Task: estimate the transition-state theory on PBEsol result for a manganese adatom on palladium (100) (remark: the same calculation in r2SCAN+rVV10 missed its lab check on barriers).
Answer: adatom hop rate per path along the easy diffusion direction at 25 °C 0.020 s⁻¹, adatom hop rate per path along the easy diffusion direction at 100 °C 15 s⁻¹, adatom hop rate per path along the easy diffusion direction at 250 °C 28000 s⁻¹ and adatom hop rate per path along the easy diffusion direction at 400 °C 1.8e+06 s⁻¹

Q: What does transition-state theory on PBEsol with r2SCAN+rVV10's prefactor give for a fluorine adatom on rhenium (0001) (remark: the same calculation in r2SCAN+rVV10 missed its lab check on barriers)?
A: The adatom hop rate per path along the easy diffusion direction at 25 °C is 1.7e+09 s⁻¹, the adatom hop rate per path along the easy diffusion direction at 100 °C is 9.8e+09 s⁻¹, the adatom hop rate per path along the easy diffusion direction at 250 °C is 7.3e+10 s⁻¹ and the adatom hop rate per path along the easy diffusion direction at 400 °C is 2.3e+11 s⁻¹.

Task: estimate the transition-state theory on RPBE with r2SCAN+rVV10's prefactor result for a boron adatom on rhodium (100) (remark: the same calculation in r2SCAN+rVV10 missed its lab check on barriers; the saddle lies beneath the surface).
Answer: adatom hop rate per path along the easy diffusion direction at 25 °C 3.3e-07 s⁻¹, adatom hop rate per path along the easy diffusion direction at 100 °C 0.0030 s⁻¹, adatom hop rate per path along the easy diffusion direction at 250 °C 100 s⁻¹ and adatom hop rate per path along the easy diffusion direction at 400 °C 33000 s⁻¹

Task: estimate the transition-state theory on r2SCAN+rVV10 result for a tin adatom on copper (100) (remark: this method missed its lab check on barriers).
Answer: adatom hop rate per path along the easy diffusion direction at 25 °C 8800 s⁻¹, adatom hop rate per path along the easy diffusion direction at 100 °C 430000 s⁻¹, adatom hop rate per path along the easy diffusion direction at 250 °C 3.7e+07 s⁻¹ and adatom hop rate per path along the easy diffusion direction at 400 °C 4.4e+08 s⁻¹

Task: estimate the transition-state theory on rev-vdW-DF2 result for an isolated Re atom adsorbed on the basal plane of single-layer 1T-HfS₂ (remark: the same calculation in r2SCAN+rVV10 missed its lab check on barriers; the prefactor is assumed, and may be tenfold off).
Answer: adatom hop rate per path along the easy diffusion direction at 25 °C 6.7 s⁻¹, adatom hop rate per path along the easy diffusion direction at 100 °C 2100 s⁻¹, adatom hop rate per path along the easy diffusion direction at 250 °C 1.6e+06 s⁻¹ and adatom hop rate per path along the easy diffusion direction at 400 °C 7e+07 s⁻¹

Task: estimate the transition-state theory on PBEsol result for a single Ir adatom on diamond(111), with one H on each top C atom (remark: the same calculation in r2SCAN+rVV10 missed its lab check on barriers; it has partly or wholly broken a bond of the surface; the prefactor is assumed, and may be tenfold off).
Answer: adatom hop rate per path along the easy diffusion direction at 25 °C 2.1e-05 s⁻¹, adatom hop rate per path along the easy diffusion direction at 100 °C 0.084 s⁻¹, adatom hop rate per path along the easy diffusion direction at 250 °C 1200 s⁻¹ and adatom hop rate per path along the easy diffusion direction at 400 °C 250000 s⁻¹

Q: What does transition-state theory on HSE06//r2SCAN+rVV10 with r2SCAN+rVV10's prefactor give for an isolated Al atom adsorbed on the basal plane of single-layer 1T-HfSe₂ (remark: the same calculation in r2SCAN+rVV10 missed its lab check on barriers; the program warned about an electronic state; may depend on the cell and k-mesh)?
A: The adatom hop rate per path along the easy diffusion direction at 25 °C is 5.2e+09 s⁻¹, the adatom hop rate per path along the easy diffusion direction at 100 °C is 1.9e+10 s⁻¹ and the adatom hop rate per path along the easy diffusion direction at 250 °C is 8.2e+10 s⁻¹.

Task: estimate the transition-state theory on r2SCAN+rVV10 result for a single Co adatom on Ta(110) with Mo in a quarter of its top layer (remark: not checked against measurements; functionals disagree on its spin; the added element's arrangement is assumed).
Answer: adatom hop rate per path along the easy diffusion direction at 25 °C 62 s⁻¹, adatom hop rate per path along the easy diffusion direction at 100 °C 8500 s⁻¹, adatom hop rate per path along the easy diffusion direction at 250 °C 2.4e+06 s⁻¹ and adatom hop rate per path along the easy diffusion direction at 400 °C 5.3e+07 s⁻¹